Computed values

Q: What does PBE+U give for rhombohedral NdAgNi6O8 (space group R-3)?
A: The formation energy is -1.17 eV atom⁻¹.

Task: estimate the GGA-PBEsol result for Mg6ZnO7 (space group R-3m) (remark: doubtful: it includes the strain energy of another functional's geometry).
Answer: formation energy -2.61 eV atom⁻¹